wurtzite AlN (space group P63mc), Li on Al's site next to interstitial H, charge +1, Cs symmetry
functional: DFT-r2SCAN
remark: the ground state's spin is unsure
H–N bond length at the defect: 1.017 Å
H···N distance from the defect H atom to the nearest acceptor it points toward: 2.407 Å
Li–H bond length at the defect: 1.903 Å
total magnetic moment (spin contribution): 2 Bohr magnetons